Relaxed structures from a DFT study of these cases:
- tricarbonyl(trimethylenemethane)ruthenium adsorbed on a full inhibitor layer of phenylphosphonic acid (bound by PhPO3H2 → PC6H6O3* + ½ H2; 4.5 per nm²) on bare TiN(100)
- the reaction Ru(tmm)(CO)3 → Ru(tmm)(CO)2* + CO* (Ru(tmm)(CO)3 = tricarbonyl(trimethylenemethane)ruthenium) at a full inhibitor layer of phenylphosphonic acid (bound by PhPO3H2 → PC6H6O3* + ½ H2; 4.5 per nm²) on bare TiN(100)
- the reaction [C6H6O3P]* + Ru(tmm)(CO)3 → [C6H6O3P]Ru(tmm)(CO)2* + CO (Ru(tmm)(CO)3 = tricarbonyl(trimethylenemethane)ruthenium) at a full inhibitor layer of phenylphosphonic acid (bound by PhPO3H2 → PC6H6O3* + ½ H2; 4.5 per nm²) on bare TiN(100)
- tricarbonyl(trimethylenemethane)ruthenium adsorbed on a full inhibitor layer of phenylphosphonic acid (bound by PhPO3H2 → PC6H6O3* + ½ H2; 4.5 per nm²), less one molecule per cell, on bare TiN(100)
- the reaction Ru(tmm)(CO)3 → Ru(tmm)(CO)2* + CO* (Ru(tmm)(CO)3 = tricarbonyl(trimethylenemethane)ruthenium) at a full inhibitor layer of phenylphosphonic acid (bound by PhPO3H2 → PC6H6O3* + ½ H2; 4.5 per nm²), less one molecule per cell, on bare TiN(100)
- the reaction [C6H6O3P]* + Ru(tmm)(CO)3 → [C6H6O3P]Ru(tmm)(CO)2* + CO (Ru(tmm)(CO)3 = tricarbonyl(trimethylenemethane)ruthenium) at a full inhibitor layer of phenylphosphonic acid (bound by PhPO3H2 → PC6H6O3* + ½ H2; 4.5 per nm²), less one molecule per cell, on bare TiN(100)

They can include metastable forms and reference structures, such as a clean host or a free molecule. Learned potentials proposed many of the starting structures, and made any amorphous part.

A slab (C48H48N80O23P7RuTi80), relaxed in r2SCAN+rVV10 with the first 80 atoms held:
287
Lattice="13.3585 0 0 0 13.3585 0 0 0 32.5" pbc="T T F"
N 0 0 6
N 6.679 0 6
Ti 4.676 0.668 6
Ti 11.355 0.668 6
N 2.672 1.336 6
N 9.351 1.336 6
Ti 0.668 2.004 6
Ti 7.347 2.004 6
N 5.343 2.672 6
N 12.023 2.672 6
Ti 3.34 3.34 6
Ti 10.019 3.34 6
N 1.336 4.008 6
N 8.015 4.008 6
Ti 6.011 4.676 6
Ti 12.691 4.676 6
N 4.008 5.343 6
N 10.687 5.343 6
Ti 2.004 6.011 6
Ti 8.683 6.011 6
N 0 6.679 6
N 6.679 6.679 6
Ti 4.676 7.347 6
Ti 11.355 7.347 6
N 2.672 8.015 6
N 9.351 8.015 6
Ti 0.668 8.683 6
Ti 7.347 8.683 6
N 5.343 9.351 6
N 12.023 9.351 6
Ti 3.34 10.019 6
Ti 10.019 10.019 6
N 1.336 10.687 6
N 8.015 10.687 6
Ti 6.011 11.355 6
Ti 12.691 11.355 6
N 4.008 12.023 6
N 10.687 12.023 6
Ti 2.004 12.691 6
Ti 8.683 12.691 6
Ti 0 0 8.112
Ti 6.679 0 8.112
N 4.676 0.668 8.112
N 11.355 0.668 8.112
Ti 2.672 1.336 8.112
Ti 9.351 1.336 8.112
N 0.668 2.004 8.112
N 7.347 2.004 8.112
Ti 5.343 2.672 8.112
Ti 12.023 2.672 8.112
N 3.34 3.34 8.112
N 10.019 3.34 8.112
Ti 1.336 4.008 8.112
Ti 8.015 4.008 8.112
N 6.011 4.676 8.112
N 12.691 4.676 8.112
Ti 4.008 5.343 8.112
Ti 10.687 5.343 8.112
N 2.004 6.011 8.112
N 8.683 6.011 8.112
Ti 0 6.679 8.112
Ti 6.679 6.679 8.112
N 4.676 7.347 8.112
N 11.355 7.347 8.112
Ti 2.672 8.015 8.112
Ti 9.351 8.015 8.112
N 0.668 8.683 8.112
N 7.347 8.683 8.112
Ti 5.343 9.351 8.112
Ti 12.023 9.351 8.112
N 3.34 10.019 8.112
N 10.019 10.019 8.112
Ti 1.336 10.687 8.112
Ti 8.015 10.687 8.112
N 6.011 11.355 8.112
N 12.691 11.355 8.112
Ti 4.008 12.023 8.112
Ti 10.687 12.023 8.112
N 2.004 12.691 8.112
N 8.683 12.691 8.112
N 6.682 0 10.239
Ti 4.681 0.677 10.223
Ti 11.384 0.661 10.244
N 9.36 1.339 10.246
Ti 0.663 2.01 10.244
Ti 7.339 2.007 10.22
Ti 3.336 3.319 10.216
Ti 10.02 3.359 10.237
Ti 6.021 4.652 10.212
Ti 12.687 4.675 10.23
N 4.004 5.34 10.233
Ti 1.975 6 10.213
Ti 8.683 6.023 10.24
N 6.679 6.673 10.225
Ti 4.695 7.355 10.215
N 2.671 8.013 10.234
Ti 0.65 8.696 10.228
Ti 7.361 8.688 10.199
N 5.343 9.355 10.243
Ti 3.329 10.028 10.225
N 8.024 10.689 10.237
Ti 6.025 11.352 10.21
N 4.007 12.028 10.243
Ti 1.98 12.707 10.23
Ti 8.682 12.684 10.212
N 2.668 1.334 10.257
N 5.341 2.667 10.25
N 12.02 2.672 10.255
N 1.335 4.005 10.258
N 8.019 4.01 10.254
N 10.683 5.35 10.269
N 13.35 6.683 10.256
Ti 11.349 7.345 10.26
N 9.354 8.015 10.286
N 12.019 9.349 10.274
Ti 10.027 10.006 10.251
N 1.341 10.691 10.268
Ti 12.705 11.343 10.26
N 10.694 12.019 10.25
N 0 13.357 10.278
Ti 9.351 1.341 12.238
Ti 4.005 5.336 12.217
Ti 2.682 8.012 12.212
N 7.335 8.681 12.198
Ti 4.027 12.033 12.236
N 4.671 0.654 12.297
N 0.656 2.004 12.337
N 7.365 2.01 12.302
Ti 5.35 2.622 12.347
N 3.364 3.345 12.286
N 9.996 3.337 12.315
Ti 7.978 4.021 12.337
N 5.979 4.658 12.28
N 12.701 4.684 12.295
N 2.021 6.023 12.334
N 8.671 6.019 12.333
Ti 6.655 6.651 12.285
N 4.659 7.341 12.333
N 0.704 8.69 12.304
Ti 5.35 9.339 12.293
N 10.014 10.016 12.347
Ti 8.003 10.739 12.332
N 12.696 11.336 12.349
N 5.992 11.361 12.294
Ti 10.669 12.017 12.287
N 2.034 12.706 12.293
N 8.695 12.699 12.321
N 11.351 0.662 12.369
Ti 2.65 1.364 12.359
Ti 12.031 2.663 12.351
Ti 1.348 4.038 12.385
Ti 10.662 5.353 12.372
Ti 0.021 6.655 12.367
N 11.32 7.348 12.356
Ti 9.289 8.045 12.436
Ti 12.039 9.331 12.382
N 3.368 10.01 12.36
Ti 1.387 10.688 12.397
Ti 0.005 13.335 12.422
Ti 6.715 13.34 12.352
O 7.744 10.657 14.346
O 6.765 0.084 14.357
O 11.928 2.863 14.414
O 1.586 3.963 14.382
O 6.492 6.518 14.369
O 13.313 6.78 14.358
H 11.316 11.767 14.431
O 2.588 1.611 14.463
O 5.432 2.252 14.509
O 7.653 4.275 14.469
O 10.725 5.103 14.509
O 8.627 8.287 14.519
O 5.999 8.94 14.483
O 12.311 9.138 14.516
O 1.606 10.967 14.459
O 0.195 13.089 14.46
H 5.89 7.951 14.584
H 9.777 10.785 14.802
P 7.549 9.275 14.922
H 3.607 0.586 15.003
H 8.761 3.492 15.029
C 10.385 11.647 14.988
P 5.728 0.875 15.117
H 5.248 3.605 15.133
H 2.089 8.356 15.145
O 4.413 0.005 15.184
H 13.109 2.373 15.247
P 1.872 2.735 15.228
P 10.92 3.732 15.166
P 6.675 5.233 15.152
P 12.662 7.828 15.237
H 11.718 0.552 15.304
O 9.578 2.941 15.266
O 5.255 4.602 15.326
P 0.794 11.957 15.273
H 11.051 6.453 15.4
H 12.677 10.341 15.396
C 9.932 12.771 15.731
O 0.544 2.204 15.84
O 11.371 7.249 15.911
C 10.922 0.384 16.013
O 12.994 11.109 15.983
H 9.308 5.755 16.196
C 1.815 8.308 16.194
H 13.176 5.136 16.378
H 2.265 5.295 16.474
H 5.337 10.077 16.525
H 7.186 2.961 16.579
C 0.477 8.117 16.554
H 10.665 1.193 16.674
C 2.764 3.213 16.7
C 7.339 9.316 16.695
H 3.286 11.232 16.662
C 6.283 1.03 16.811
C 7.267 5.576 16.803
H 8.39 11.653 16.797
C 1.569 12.511 16.788
C 11.475 3.907 16.86
H 3.829 8.534 16.885
C 9.106 12.46 16.872
C 8.631 5.741 17.036
C 2.691 4.541 17.128
Ru 11.144 11.824 17.129
H 13.305 0.493 17.222
H 3.395 1.219 17.216
C 12.616 4.65 17.169
C 2.789 8.427 17.17
H 9.287 8.564 17.162
C 6.115 9.76 17.208
C 6.985 2.145 17.257
C 2.713 11.899 17.295
H 5.526 12.453 17.339
C 3.341 2.254 17.528
H 8.818 13.282 17.514
C 0.823 0.004 17.613
C 8.349 8.925 17.566
H 9.877 2.714 17.652
H 5.319 5.478 17.693
C 6.055 13.328 17.689
C 10.781 3.259 17.884
C 6.375 5.615 17.875
C 0.132 8.043 17.899
H 12.468 7.841 18.178
C 11.051 10.252 18.164
C 9.107 5.89 18.331
C 3.148 4.884 18.392
C 13.039 4.746 18.488
H 10.171 6.013 18.498
C 2.43 8.4 18.515
C 7.429 2.218 18.571
C 5.9 9.775 18.576
C 3.096 12.143 18.609
H 0.558 5.33 18.725
H 3.071 5.913 18.724
C 11.367 12.723 18.734
C 3.823 2.609 18.782
C 1.207 0.232 18.925
H 7.95 3.105 18.911
C 1.104 8.211 18.879
C 8.138 8.984 18.939
C 6.516 0.031 18.996
O 11.041 9.447 18.995
H 4.934 10.067 18.966
H 3.994 11.692 19.003
C 11.229 3.325 19.195
C 3.704 3.918 19.224
C 6.853 5.776 19.168
H 3.193 8.504 19.279
C 7.198 1.159 19.442
H 4.28 1.854 19.409
C 8.219 5.89 19.398
C 6.916 9.397 19.444
C 2.341 12.972 19.427
H 0.614 0.893 19.545
C 12.357 4.076 19.498
H 8.929 8.69 19.612
H 6.355 12.55 19.662
O 11.365 13.336 19.715
H 0.823 8.174 19.925
H 10.693 2.795 19.972
H 6.155 5.795 19.997
H 4.058 4.19 20.212
H 8.592 6 20.411
H 7.557 1.208 20.464
H 12.71 4.141 20.521
H 6.751 9.412 20.516
H 2.649 13.145 20.452
